Simulation summary

| crystal | symmetry | method | remark | bulk over shear modulus | longitudinal sound speed [km/s] | transverse sound speed [km/s] | mean sound speed [km/s] | Debye temperature [K] | minimum lattice thermal conductivity [W/(m K)] |
|---|---|---|---|---|---|---|---|---|---|
| K2Mo3As3 (potassium molybdenum arsenide) | P-6m2 | r²SCAN+rVV10 | metallic, and in good metals electrons carry most of the heat | 1.64 | 3.97 | 2.30 | 2.55 | 262 | 0.57 |
| intermetallic Fe2Ni3 | R-3m | DFT-r2SCAN | metallic, and in good metals electrons carry most of the heat | 2.62 | 5.84 | 2.94 | 3.30 | 440 | 1.3 |
| UP2S7 | Fddd | r²SCAN+rVV10 | - | 1.60 | 3.12 | 1.82 | 2.02 | 204 | 0.43 |
| LaY2GaC (lanthanum yttrium gallium carbide) | P4/mmm | DFT-r2SCAN | metallic, and in good metals electrons carry most of the heat | 1.31 | 5.19 | 3.20 | 3.53 | 361 | 0.76 |